Crystal  Case  Functional  Remark  Energy cost of deforming the surface to its adsorbed geometry [eV]  Deformation energy of the adsorbate [eV]  Adsorbate-slab interaction energy, excluding deformation energies [eV]  Nonlocal dispersion component of E_ads [eV]  Change in zero-point vibrational energy on adsorption [eV]  top harmonic vibrational wavenumber of the adsorbate [cm⁻¹]
N₂O adsorbed on dehydrated a-SiO₂ with strained, exposed Si sites and a free OH density of 1.4 nm⁻²  molecular adsorption, coverage 0.69 nm⁻²  r2SCAN+rVV10  one small patch, and a learned potential made the glass; the surface is metastable, as it has a lower form  0.02  0.00  -0.37  -0.19  0.03  2355